AM05 predicts that chromium germanium carbide MAX phase has a second-order elastic constant C33 of 378 GPa, a second-order elastic constant C44 of 87.3 GPa and a second-order elastic constant C66 of 89.4 GPa.
r2SCAN+D3 gives wolframite-type magnesium tungstate a clamped-ion dielectric permittivity ε(∞) of 4.12.